When the etch step (*Ge)2GeCl2 + Cl(g) → (*Ge)GeCl3 + *Ge• (Cl• breaking the Ge-Ge back bond; once the site has reacted with 1 HCl) on Ge(111) with one H bonded to every outermost Ge atom (1.25 nm² supercell) is calculated with RPBE//r²SCAN+rVV10 (remark: r2SCAN+rVV10 missed its lab check on barriers; a barrierless path may exist; its electronic state is in doubt; semilocal DFT tends to lower or remove radicals' barriers), the forward activation energy, relative to the initial state (IS) is -0.08 eV, the reverse activation barrier, E$_a$,rev is 0.20 eV and the maximum energy climb along the reaction path, from any state to a later one is 0.00 eV.
We ran rev-vdW-DF2//r²SCAN+rVV10 on the reaction AsH2C(CH3)3(g) + CH3* → AsHC(CH3)3* + CH4(g) (exchange with a surface group; the molecule's H atom bonds to the surface group's C atom, and the rest of the molecule stays on the surface) at a surface Ga atom on otherwise clean GaP(110) (a neighbouring P bears H, 1.25 nm² cell) (remark: not checked against measurements) and found that its forward barrier from the adsorbed state is 1.58 eV, its ΔE$_{TS}$ (vs. separated reactants) is 0.66 eV and its reverse barrier from the adsorbed products is 1.53 eV.
We ran HSE06-D3(BJ)//r²SCAN+rVV10 on the reaction (O)2BCl* + H2O → (O)2B(OH)* + HCl (co-reactant's ligand exchange; following O-H* + BCl3 → O-BCl2* + HCl and then O-H* + O-BCl2* → (O)2BCl* + HCl; the grafted B is bonded to two O of the surface) on amorphous SiO$_2$ surface with 4.1 OH groups per square nanometer (cell area 1.45 nm²) (remark: r2SCAN+rVV10 missed its lab check on barriers; one patch of a glass that a learned potential made) and found that its forward barrier from the adsorbed state is 0.47 eV, its ΔE$_{TS}$ (vs. separated reactants) is 0.08 eV, its reverse barrier from the adsorbed products is 0.75 eV and its overall E$_a$ (max. rise from any state to a later state, incl. desorption) is 0.47 eV.
We ran HSE06-D3(BJ)//r²SCAN+rVV10 on the etch step (*Si)3SiBr + H2O(g) → (*Si)3Si(OH) + HBr(g) (H2O replacing Br) on bromine-terminated silicon (111) with one Si-Br bond per top-layer atom (cell area 1.15 nm²) (remark: r2SCAN+rVV10 missed its lab check on barriers; a higher saddle may lie on the way) and found that its forward barrier from the adsorbed state is 1.68 eV, its ΔE$_{TS}$ vs. isolated reactants is 1.54 eV and its reverse barrier from the adsorbed products is 1.61 eV.
When the etch step *Ga + *NH2 + HF(g) + H2O(g) → *Ga-F + H2O(g) + NH3(g) (HF turning NH2 into NH3, with H2O as the proton's relay) on GaN(0001), with NH2 on three in four of the top Ga atoms and NH3 on the rest (1.05 nm² cell) is calculated with rev-vdW-DF2//r²SCAN+rVV10 (remark: not checked against measurements; the polar slab has an unscreened field), the E$_{act}$ relative to an intermediate state is 1.49 eV, the ΔE$_{TS}$ (relative to the separated reactants) is 0.21 eV and the E$_a$,rev (from an intermediate) is 0.71 eV.
When the ligand transfer F* + SiI4 → I* + SiFI3, which hands I to a top Hf atom (originally bonded to 6 F) on HfF$_4$(100) slab (1.52 nm² supercell) is calculated with ωB97M-V//r²SCAN+rVV10 (remark: r2SCAN+rVV10 missed its lab check on barriers), the activation energy E$_a$, referenced to the adsorbed state is 0.89 eV, the ΔE$_{TS}$ (relative to the separated reactants) is 0.16 eV and the reverse barrier from the adsorbed products is 0.94 eV.
When the etch step (*N)SiF3 + H(g) → *N• + SiHF3(g) (H• breaking the last Si-N back bond, from the Si side; once the site has reacted with 2 HF) on β-Si$_3$N$_4$(0001) slab capped with 6.0 NH$_2$/nm² and 6.0 NH/nm² (cell area 1.50 nm²) is calculated with r²SCAN+rVV10 (remark: this method missed its lab check on barriers; a lower path may exist; any barrier to the etchant's arrival is left out; semilocal DFT tends to lower or remove radicals' barriers; the saddle covers only a later part of the step), the forward barrier from the adsorbed state is 0.74 eV, the ΔE$_{TS}$ vs. isolated reactants is 0.61 eV and the overall E$_a$ (max. rise from any state to a later one, incl. desorption) is 0.86 eV.
We ran RPBE//r²SCAN+rVV10 on the ligand transfer F* + Ga(NMe2)3 → NMe2* + GaF(NMe2)2, which hands NMe2 to a top Al atom (originally bonded to 5 F) on alpha-AlF$_3$ (01-12), 5-fold coordinated site (1.92 nm² supercell) (remark: r2SCAN+rVV10 missed its lab check on barriers; a higher saddle may lie on the way; a lower path may exist; the saddle may be that of another motion) and found that its activation energy E$_a$, referenced to the adsorbed state is 1.29 eV, its ΔE$_{TS}$ (relative to the separated reactants) is 0.80 eV and its reverse barrier from the adsorbed products is -0.07 eV.
We ran HSE06-D3(BJ)//r²SCAN+rVV10 with a ωB97M-V cluster correction on the reaction Si-H* + ZnEt2 → Si-ZnEt* + C2H6 (ligand exchange on a hydrogen-ended surface) on 4H-SiC(0001) fully terminated by H on the top-layer Si atoms, one per atom (cell area 0.98 nm²) (remark: not checked against measurements; on the hexagonally stacked one of this polytype's two terraces) and found that its forward barrier from the adsorbed state is 2.00 eV, its ΔE$_{TS}$ (vs. separated reactants) is 1.49 eV, its reverse barrier from the adsorbed products is 2.65 eV and its overall E$_a$ (max. rise from any state to a later state, incl. desorption) is 2.00 eV.
When the reaction SH* → S* + H* (decomposition of an adsorbed fragment; the group's H moves to a surface Si atom that is two bonds from its site) at the two atoms of one dimer (Si-SH and Si-H) on otherwise clean 2×1 surface of fully strained Si$_{0.5}$Ge$_{0.5}$(001) on Si, in-plane strain −2.0% (2.36 nm² supercell) is calculated with r²SCAN+rVV10 (remark: this method missed its lab check on barriers; one random arrangement of the alloy; the reference surface relaxed to a lower form), the E$_a$ is 0.63 eV and the barrier for the reverse reaction is 0.45 eV.
We ran r²SCAN+rVV10 on the reaction Ga-O + NH3 → Ga-NH2 + H-O of one molecule with one Ga-O bond in Ga$_2$O$_3$ in the amorphous state (at the bond with the lowest-energy activated complex found) (remark: barely checked against measurements; a learned potential made the glass; probably about 0.2 eV too low, to judge by coupled cluster on molecules; the search is unsure in glasses with a metal; the attacked bond doesn't fully break) and found that its transition-state energy above the molecule's lowest state beside the bond is 0.85 eV.
When the reaction O-H* + SnCl4 → O-SnCl3* + HCl (first ligand exchange) on α-Al$_2$O$_3$(0001) bearing 15.3 bridging OH per nm² (hydroxylated) (cell area 1.37 nm²) is calculated with RPBE//r²SCAN+rVV10 (remark: r2SCAN+rVV10 missed its lab check on barriers), the forward barrier from the adsorbed state is 0.62 eV, the ΔE$_{TS}$ (vs. separated reactants) is 1.11 eV, the reverse barrier from the adsorbed products is 0.48 eV and the overall E$_a$ (max. rise from any state to a later state, incl. desorption) is 1.11 eV.